DFT results

We ran r2SCAN+rVV10 on a rearranged form of fluorinated β-Ga2O3(010), with terminal F and bridging F, after adsorbing 4.4 HF per nm² (1.37 nm² cell) (remark: a rebuilt layer, which a real surface needn't reach; from a provisional projection) and found that its mean F-Ga ICOHP (added F bonded to 1 Ga and 1 H) is -3.79 eV, its mean F-Ga bond order ICOBI (added F bonded to 1 Ga and 1 H) is 0.32, its mean F-H ICOHP (added F bonded to 1 Ga and 1 H) is -7.66 eV and its mean F-H bond order ICOBI (added F bonded to 1 Ga and 1 H) is 0.51.